## amorphous WO₃ with 4.1 OH/nm² (model of the native oxide on W), reaction HfCpCl3 → Hf(C5H5)Cl2* + Cl* (HfCpCl3 = trichloro(cyclopentadienyl)hafnium), 1.46 nm² cell
ωB97M-V//r2SCAN+rVV10 results
remark: not checked against measurements; one patch of a glass that a learned potential made
reaction energy (from the separated reactants to the adsorbed products): 0.02 eV

## amorphous Si3N4 with 4.3 NH2 and 4.3 NH per nm², etch step (*N)3Si(NH2) + H2O(g) → (*N)3Si(OH) + NH3(g) (H2O replacing NH2), at the Si that starts bonded to N at 1.73, N at 1.73, N at 1.79 and N at 1.79 Å, whose 1.73 Å bond breaks, 1.16 nm² cell
RPBE//r2SCAN+rVV10 results
remark: not checked against measurements; its edge-sharing tetrahedra may be unusually reactive; one patch of a glass that a learned potential made; one site of one small amorphous model; the surface is metastable, as it has a lower form
reaction energy (from the separated reactants to the separated products): -0.60 eV
reaction energy (from the separated reactants to the adsorbed products, before desorption): -0.56 eV
desorption energy of the gaseous product: -0.04 eV

## bare C54 TiSi₂(001) surface, reaction Mo(cht)(CO)3 → Mo(cht)(CO)2* + CO* (Mo(cht)(CO)3 = tricarbonyl(cycloheptatriene)molybdenum), 1.57 nm² cell
RPBE//r2SCAN+rVV10 results
remark: not checked against measurements; other bonds change too; the slab has a lower form
reaction energy (from the separated reactants to the adsorbed products): -0.74 eV

## Cl-covered Mo(110) (0.9 Cl atoms per nm² on the terrace), etch step *MoO2 + *Cl → MoO2Cl(g) (the Mo is an adatom, and takes Cl from the terrace), 1.12 nm² cell
r2SCAN+rVV10 results
remark: not checked against measurements; the open-shell product is less sure
reaction energy (to the separated products): 6.48 eV
desorption energy of the gaseous product: 5.72 eV
desorption energy of the gaseous product (from its lowest adsorbed form found): 5.95 eV

## clean (0001) facet of Co, reaction Ru(tmm)(CO)3 → C7H5O3Ru* + H* (by C-H scission; Ru(tmm)(CO)3 = tricarbonyl(trimethylenemethane)ruthenium) at a full inhibitor layer of (dimethylamino)trimethylsilane (bound by SiMe3(NMe2) → SiC5H14N* + ½ H2; 2.0 per nm²), less one molecule per cell,, 1.47 nm² cell
r2SCAN+rVV10 results
remark: not checked against measurements; no path to this product was searched
reaction energy (from the separated reactants to the adsorbed products): -3.00 eV

## CH₃CH(CH₃)O* → CH₃CHCH₃* + O* step on the Al-terminated γ-TiAl(110) slab
RPBE//rev-vdW-DF2 results
remark: not checked against measurements
reaction energy (each species adsorbed separately): -0.71 eV

## CH₂CCH* fragmentation step giving CH₂C* + CH* on a θ-CuAl₂(001) slab terminated by Al
optB88-vdW//rev-vdW-DF2 results
remark: not checked against measurements
reaction energy (each species adsorbed separately): 0.07 eV

## clean (0001) facet of Ru, reaction MoO2Cl2 → MoO2Cl* + Cl*, 1.01 nm² cell
rev-vdW-DF2//r2SCAN+rVV10 results
remark: not checked against measurements
reaction energy (from the separated reactants to the adsorbed products, with the surface annealed): -3.64 eV

## surface reaction Al(CH₃CH(CH₂)CH₃)2(ads) → Al(CH₃CH(CH₂)CH₃)(ads) + CH₃CH(CH₂)CH₃(ads) on RhAl(110) with Al/Rh termination
r2SCAN+rVV10//rev-vdW-DF2 results
remark: this method puts whole depositions too far uphill
reaction energy (each species adsorbed separately): 0.01 eV

## loss of one H atom from adsorbed NH₂NH to the W(110) surface, leaving NH₂N* and H*
optB88-vdW//rev-vdW-DF2 results
remark: not checked against measurements
reaction energy (each species adsorbed separately): -0.61 eV

## MoO(NH)Cl(ad) → MoO(NH)(ad) + Cl(ad) on β-Mo₂N(001) (Mo/N-terminated)
RPBE//rev-vdW-DF2 results
remark: this method puts whole depositions too far uphill
reaction energy (each species adsorbed separately): -0.36 eV

## a-HfO₂ with an OH site density of 6.7 sites/nm², reaction O-[C4H12NSi]* + Hf(NMe2)4 → O-Hf(NMe2)3* + [C4H12NSi]NMe2 (Hf(NMe2)4 = tetrakis(dimethylamido)hafnium) at a full inhibitor layer of bis(dimethylamino)dimethylsilane (bound by SiMe2(NMe2)2 + H* → SiC4H12N* + C2H7N; 1.7 per nm²), less one molecule per cell,, 1.19 nm² cell
rev-vdW-DF2//r2SCAN+rVV10 results
remark: not checked against measurements; one patch of a glass that a learned potential made; other bonds change too; the separated products may be too high
reaction energy (from the separated reactants to the separated products): -0.20 eV

## amorphous SiO2 with 4.1 OH per nm², reaction O-H* + (O)2WF4* → (O)3WF3* + HF (later ligand exchange; following O-H* + WF6 → O-WF5* + HF and then O-H* + O-WF5* → (O)2WF4* + HF; the grafted W is bonded to two O of the surface), 1.45 nm² cell
rev-vdW-DF2//r2SCAN+rVV10 results
remark: not checked against measurements; may be largely strain; one patch of a glass that a learned potential made
reaction energy (to the separated products): 1.06 eV
reaction energy (to the adsorbed products, before desorption): 1.96 eV

## surface reaction H₂* + Cl* → HCl* + H* on the Al/Ni-terminated NiAl(110) surface
RPBE//rev-vdW-DF2 results
remark: not checked against measurements
reaction energy (each species adsorbed separately): 0.39 eV

## loss of one H atom from adsorbed CH₃CHO to the Ir(211) surface, leaving CH₃CO* and H*
RPBE//rev-vdW-DF2 results
remark: not checked against measurements
reaction energy (each species adsorbed separately): -0.88 eV

## elementary step CHCHCHCCCH* → CHCHCHCC* + CH* over the Si termination of hexagonal MoSi₂(101̄1)
r2SCAN+rVV10//rev-vdW-DF2 results
remark: not checked against measurements
reaction energy (each species adsorbed separately): -0.44 eV

## SiI₃N(C(CH₃)(NCH(CH₃)₂))(CH(CH₃)₂)* → SiI₂N(C(CH₃)(NCH(CH₃)₂))(CH(CH₃)₂)* + I* on the Ni-terminated δ-Ni₂Si(100) surface (axes b < a < c)
optB88-vdW//rev-vdW-DF2 results
remark: not checked against measurements; a lower, chelated state may have been missed
reaction energy (each species adsorbed separately): -1.95 eV

## dissociation of adsorbed Ta(CH₃OH)(CH₃O)₂(NH) to adsorbed Ta(CH₃O)₂(NH) and CH₃OH on N-terminated ε-TaN(101̄1)
RPBE//rev-vdW-DF2 results
remark: this method puts whole depositions too far uphill
reaction energy (each species adsorbed separately): -0.74 eV

## Ti(NH₃)Br₃* → Ti(NH₂)Br₃* + H* on N/Ti-terminated TiN(100)
optB88-vdW//rev-vdW-DF2 results
remark: this method puts whole depositions too far uphill
reaction energy (each species adsorbed separately): -0.67 eV

## α-Al₂O₃(0001), hydroxylated, 15.3 bridging OH groups/nm², reaction O-H* + O-MoF5* → (O)2MoF4* + HF (later ligand exchange; following O-H* + MoF6 → O-MoF5* + HF; the grafted Mo is bonded to one O of the surface), 1.37 nm² cell
RPBE//r2SCAN+rVV10 results
remark: not checked against measurements
reaction energy (to the separated products): 1.05 eV
reaction energy (to the separated products, at the best site found): 0.76 eV
reaction energy (to the adsorbed products, before desorption): 0.72 eV
desorption energy of the gaseous product: 0.34 eV

## hydroxylated wurtzite ZnO(0001), with 5.6 bridging OH per nm², etch step *Zn + *OH + HF(g) → *Zn-F + H2O(g) (HF turning OH into H2O), 1.08 nm² cell
HSE06-D3(BJ)//r2SCAN+rVV10 results
remark: not checked against measurements; the polar slab has an unscreened field; the product is barely a minimum
reaction energy (from the separated reactants to the adsorbed products, before desorption): -1.16 eV
desorption energy of the gaseous product: 0.76 eV

## CH₃N(C)CHCH₂* → CH₃N(C)CHCH* + H* on Al/Co-terminated CoAl(110)
r2SCAN+rVV10//rev-vdW-DF2 results
remark: not checked against measurements; the energy of spin polarization is rev-vdW-DF2's; the program warned about an electronic state; the slab's lower magnetic state isn't used
reaction energy (each species adsorbed separately): -1.06 eV

## reaction NbCp(CO)3* → NbCp(CO)2* + CO* on Si-terminated NbSi2(10-12)
optB88-vdW//rev-vdW-DF2 results
remark: this method puts whole depositions too far uphill; the surface itself rearranges
reaction energy (each species adsorbed separately): -0.55 eV

## reaction Ta((CH3)3CN)(CH3NCH2)(N(CH3)2)2* → Ta((CH3)3CN)(N(CH3)2)2* + CH3NCH2* on Al-terminated Al3Ta(110)
RPBE//rev-vdW-DF2 results
remark: this method puts whole depositions too far uphill
reaction energy (each species adsorbed separately): -0.08 eV

## a-Ta₂O₅ with an OH site density of 4.7 sites/nm², reaction [C2H5O]* + MoCl5 → Cl* + [C2H5O]MoCl4 at a full inhibitor layer of ethanol (bound by EtOH + OH* → C2H5O* + H2O; 4.7 per nm²), 1.27 nm² cell
rev-vdW-DF2//r2SCAN+rVV10 results
remark: not checked against measurements; one patch of a glass that a learned potential made; the slab has a lower form
reaction energy (from the separated reactants to the separated products): -0.14 eV

## H-covered Si(001)-2×1, strained by +3.0% in its plane, reaction H* + H* → H2(g) (recombinative desorption) at neighbouring atoms of two dimers in one row (Si-H and Si-H), 2.51 nm² cell
r2SCAN+rVV10 results
remark: not checked against measurements
reaction energy (to the separated products): 2.26 eV
reaction energy (to the adsorbed products, before desorption): 2.22 eV
desorption energy of the gaseous product: 0.04 eV

## the reaction SiHN(C(CH3)(NCH(CH3)2))(CH(CH3)2)* → SiN(C(CH3)(NCH(CH3)2))(CH(CH3)2)* + H* on Cu(111)
RPBE//rev-vdW-DF2 results
remark: not checked against measurements
reaction energy (each species adsorbed separately): -0.17 eV

## elementary step Si₂Cl₆* → SiCl₂SiCl₃* + Cl* on the Si-terminated (011) surface of IrSi (axes b < a < c)
rev-vdW-DF2 results
remark: not checked against measurements
reaction energy (each species adsorbed separately): -1.86 eV